We ran r²SCAN on CuPH2Se4 [P1] and found that its electrons per atom (filled shells, Cu 3d) is 9.8, its band centre from the valence band top (filled shells, Cu 3d) is -1.63 eV, its electrons per atom (filled shells, P 3p) is 3.0, its electrons per atom (filled shells, H 1s) is 0.7, its band centre from the valence band top (filled shells, H 1s) is -5.80 eV and its electrons per atom (filled shells, Se 4p) is 4.4.
We ran r²SCAN on MgPd6Cu [P4/mmm] and found that its electrons per atom (filled shells, Pd 4d) is 9.4, its band centre from the Fermi level (filled shells, Pd 4d) is -2.63 eV, its electrons per atom (filled shells, Cu 3d) is 9.8 and its band centre from the Fermi level (filled shells, Cu 3d) is -2.15 eV.
When NaTl2InCl6 [P21/c] is calculated with r2SCAN+rVV10, the electrons per atom (filled shells, Tl 6s) is 2.0, the band centre from the valence band top (filled shells, Tl 6s) is -2.66 eV, the electrons per atom (filled shells, Tl 6p) is 0.7, the electrons per atom (filled shells, In 5s) is 0.8, the band centre from the valence band top (filled shells, In 5s) is -6.47 eV and the electrons per atom (filled shells, In 5p) is 1.4.
When the Ti-Zn-In compound Ti3ZnIn [C2/m] is calculated with r²SCAN, the electrons per atom (filled shells, Ti 3d) is 3.0, the band centre from the Fermi level (filled shells, Ti 3d) is -1.17 eV, the electrons per atom (filled shells, Zn 3d) is 9.9, the band centre from the Fermi level (filled shells, Zn 3d) is -7.16 eV, the electrons per atom (filled shells, In 5s) is 1.2 and the band centre from the Fermi level (filled shells, In 5s) is -6.24 eV.
When C13H12N2O5 [P-1] is calculated with r2SCAN+rVV10, the electrons per atom (filled shells, C 2p) is 2.6, the band centre from the valence band top (filled shells, C 2p) is -5.24 eV, the electrons per atom (filled shells, H 1s) is 0.7, the band centre from the valence band top (filled shells, H 1s) is -5.43 eV, the electrons per atom (filled shells, O 2p) is 4.4 and the band centre from the valence band top (filled shells, O 2p) is -4.28 eV.
When RbPb2NpBr8 (rubidium lead neptunium bromide) [P2/m] is calculated with r2SCAN+U, the electrons per atom (filled shells, Rb 4p) is 6.0, the band centre from the valence band top (filled shells, Rb 4p) is -10.01 eV, the electrons per atom (filled shells, Pb 6s) is 2.0, the band centre from the valence band top (filled shells, Pb 6s) is -7.27 eV, the electrons per atom (filled shells, Pb 6p) is 1.3 and the electrons per atom (filled shells, Np 6d) is 1.7.
We ran r2SCAN+rVV10 on C10H12N4O4 [P2_1] and found that its electrons per atom (filled shells, C 2p) is 2.5, its band centre from the valence band top (filled shells, C 2p) is -5.52 eV, its electrons per atom (filled shells, H 1s) is 0.6, its band centre from the valence band top (filled shells, H 1s) is -5.77 eV, its electrons per atom (filled shells, O 2p) is 4.7 and its band centre from the valence band top (filled shells, O 2p) is -3.25 eV.
We ran r²SCAN on the Zr-Al-Sn compound Zr12AlSn3 [P4/mmm] and found that its electrons per atom (filled shells, Zr 4d) is 3.1, its band centre from the Fermi level (filled shells, Zr 4d) is -1.61 eV, its electrons per atom (filled shells, Al 3p) is 2.4, its band centre from the Fermi level (filled shells, Al 3p) is -2.32 eV, its electrons per atom (filled shells, Sn 5s) is 1.3 and its band centre from the Fermi level (filled shells, Sn 5s) is -8.25 eV.
We ran r2SCAN+rVV10 on Cs2AgScI6 (cesium silver scandium iodide) [Fm-3m] and found that its electrons per atom (filled shells, Cs 5p) is 6.0, its band centre from the valence band top (filled shells, Cs 5p) is -7.52 eV, its electrons per atom (filled shells, Ag 4d) is 9.9, its band centre from the valence band top (filled shells, Ag 4d) is -2.77 eV, its electrons per atom (filled shells, Sc 3d) is 1.6 and its electrons per atom (filled shells, I 5p) is 5.5.
When the La-Al-Sn compound La12Al5Sn [Immm] is calculated with r²SCAN, the electrons per atom (filled shells, La 5d) is 2.1, the band centre from the Fermi level (filled shells, La 5d) is -1.14 eV, the electrons per atom (filled shells, La 4f) is 0.1, the band centre from the Fermi level (filled shells, La 4f) is -0.77 eV, the electrons per atom (filled shells, Al 3p) is 2.1 and the band centre from the Fermi level (filled shells, Al 3p) is -1.24 eV.
When the Hf-V-Al compound Hf2V3Al [R-3m] is calculated with r²SCAN, the electrons per atom (filled shells, Hf 5d) is 3.1, the band centre from the Fermi level (filled shells, Hf 5d) is -1.54 eV, the electrons per atom (filled shells, V 3d) is 3.9, the band centre from the Fermi level (filled shells, V 3d) is -1.33 eV, the electrons per atom (filled shells, Al 3p) is 2.6 and the band centre from the Fermi level (filled shells, Al 3p) is -2.63 eV.
When the Ir-Zn-Ga compound Ir6Zn5Ga [Immm] is calculated with r²SCAN, the electrons per atom (filled shells, Ir 5d) is 8.4, the band centre from the Fermi level (filled shells, Ir 5d) is -2.34 eV, the electrons per atom (filled shells, Zn 3d) is 9.9, the band centre from the Fermi level (filled shells, Zn 3d) is -6.83 eV, the electrons per atom (filled shells, Ga 4s) is 1.2 and the band centre from the Fermi level (filled shells, Ga 4s) is -7.68 eV.
When C12H10CdN2O4 [I4_122] is calculated with r2SCAN+rVV10, the electrons per atom (filled shells, N 2p) is 3.6, the band centre from the valence band top (filled shells, N 2p) is -4.35 eV, the electrons per atom (filled shells, H 1s) is 0.7, the band centre from the valence band top (filled shells, H 1s) is -5.90 eV, the electrons per atom (filled shells, Cd 4d) is 10 and the band centre from the valence band top (filled shells, Cd 4d) is -5.99 eV.
When La2Ni3Si2 [P21/c] is calculated with r²SCAN, the electrons per atom (filled shells, Si 3p) is 3.1 and the band centre from the Fermi level (filled shells, Si 3p) is -3.04 eV.
When RbTl2UCl6 (rubidium thallium uranium chloride) [R3] is calculated with r2SCAN+U, the electrons per atom (filled shells, Rb 4p) is 6.0, the band centre from the valence band top (filled shells, Rb 4p) is -11.42 eV, the electrons per atom (filled shells, Tl 6s) is 2.0, the band centre from the valence band top (filled shells, Tl 6s) is -5.32 eV, the electrons per atom (filled shells, Tl 6p) is 0.6 and the electrons per atom (filled shells, U 6d) is 1.6.
When C5H12ClN [P21/c] is calculated with r2SCAN+rVV10, the electrons per atom (filled shells, Cl 3p) is 5.7 and the band centre from the valence band top (filled shells, Cl 3p) is -0.78 eV.
We ran r²SCAN on the Y-Pd-Zn-Al compound Y2Pd3ZnAl4 [P-4m2] and found that its electrons per atom (filled shells, Y 4d) is 2.0, its band centre from the Fermi level (filled shells, Y 4d) is -2.13 eV, its electrons per atom (filled shells, Pd 4d) is 9.3, its band centre from the Fermi level (filled shells, Pd 4d) is -3.77 eV, its electrons per atom (filled shells, Zn 3d) is 9.9 and its band centre from the Fermi level (filled shells, Zn 3d) is -7.54 eV.
We ran r²SCAN on PuMgRuRh [F-43m] and found that its electrons per atom (filled shells, Pu 6d) is 2.9, its band centre from the Fermi level (filled shells, Pu 6d) is -3.12 eV, its electrons per atom (filled shells, Pu 5f) is 5.2, its band centre from the Fermi level (filled shells, Pu 5f) is -1.57 eV, its electrons per atom (filled shells, Ru 4d) is 7.5 and its band centre from the Fermi level (filled shells, Ru 4d) is -2.17 eV.
When Ti3Ta3Sb2 (titanium tantalum antimonide) [R32] is calculated with r²SCAN, the electrons per atom (filled shells, Sb 5p) is 3.6 and the band centre from the Fermi level (filled shells, Sb 5p) is -4.35 eV.
When BiV3O9 (bismuth vanadium oxide) [C222_1] is calculated with r²SCAN, the electrons per atom (filled shells, O 2p) is 4.8 and the band centre from the valence band top (filled shells, O 2p) is -2.22 eV.
We ran r²SCAN on InZrS2 (indium zirconium sulfide) [P-3m1] and found that its electrons per atom (filled shells, In 5s) is 1.7, its band centre from the Fermi level (filled shells, In 5s) is -4.24 eV, its electrons per atom (filled shells, In 5p) is 1.2, its electrons per atom (filled shells, Zr 4d) is 2.8, its electrons per atom (filled shells, S 3p) is 4.6 and its band centre from the Fermi level (filled shells, S 3p) is -4.10 eV.
We ran r²SCAN on ZrPdGa [P-6m2] and found that its electrons per atom (filled shells, Ga 4p) is 2.4 and its band centre from the Fermi level (filled shells, Ga 4p) is -2.64 eV.
We ran r2SCAN+rVV10 on Fr2BePo2 [Ibam] and found that its electrons per atom (filled shells, Po 6p) is 4.7 and its band centre from the valence band top (filled shells, Po 6p) is -1.33 eV.
We ran r²SCAN on Ti2Ni2PtCuAl2 [P-4m2] and found that its electrons per atom (filled shells, Ti 3d) is 2.9, its band centre from the Fermi level (filled shells, Ti 3d) is -2.55 eV, its electrons per atom (filled shells, Ni 3d) is 8.9, its band centre from the Fermi level (filled shells, Ni 3d) is -2.16 eV, its electrons per atom (filled shells, Pt 5d) is 8.9 and its band centre from the Fermi level (filled shells, Pt 5d) is -4.65 eV.
We ran r²SCAN on the Ca-Ag-Au compound CaAg2Au8 [C2/m] and found that its electrons per atom (filled shells, Ag 4d) is 9.9, its band centre from the Fermi level (filled shells, Ag 4d) is -4.56 eV, its electrons per atom (filled shells, Au 5d) is 9.8 and its band centre from the Fermi level (filled shells, Au 5d) is -4.34 eV.
We ran r²SCAN on Ca2Cu4GeSi [P-3m1] and found that its electrons per atom (filled shells, Si 3p) is 3.9 and its band centre from the Fermi level (filled shells, Si 3p) is -3.24 eV.
We ran r²SCAN on CaSb10O10S6 [C2/c] and found that its electrons per atom (filled shells, Sb 5s) is 1.6, its band centre from the valence band top (filled shells, Sb 5s) is -7.27 eV, its electrons per atom (filled shells, Sb 5p) is 1.7, its band centre from the valence band top (filled shells, Sb 5p) is -3.75 eV, its electrons per atom (filled shells, O 2p) is 5.0 and its band centre from the valence band top (filled shells, O 2p) is -3.93 eV.
When Ba2SrPoO6 [R-3] is calculated with r²SCAN, the electrons per atom (filled shells, Ba 5p) is 5.9, the band centre from the valence band top (filled shells, Ba 5p) is -10.57 eV, the electrons per atom (filled shells, Po 6p) is 1.3, the band centre from the valence band top (filled shells, Po 6p) is -3.93 eV, the electrons per atom (filled shells, O 2p) is 5.2 and the band centre from the valence band top (filled shells, O 2p) is -1.30 eV.
When La2YPt2AgIn3 [Amm2] is calculated with r²SCAN, the electrons per atom (filled shells, In 5p) is 2.2 and the band centre from the Fermi level (filled shells, In 5p) is -2.34 eV.
We ran r²SCAN on Ba5Re3O15Cl [P6_3cm] and found that its electrons per atom (filled shells, Ba 5p) is 5.9, its band centre from the valence band top (filled shells, Ba 5p) is -10.33 eV, its electrons per atom (filled shells, Re 5d) is 3.8, its band centre from the valence band top (filled shells, Re 5d) is -4.87 eV, its electrons per atom (filled shells, O 2p) is 4.9 and its band centre from the valence band top (filled shells, O 2p) is -2.35 eV.
When NiMnTe [F-43m] is calculated with r²SCAN, the electrons per atom (filled shells, Te 5p) is 4.7 and the band centre from the Fermi level (filled shells, Te 5p) is -5.11 eV.
We ran r²SCAN on PaTcIn [C2/m] and found that its electrons per atom (filled shells, In 5s) is 1.0, its band centre from the Fermi level (filled shells, In 5s) is -6.22 eV, its electrons per atom (filled shells, In 5p) is 2.0 and its band centre from the Fermi level (filled shells, In 5p) is -2.65 eV.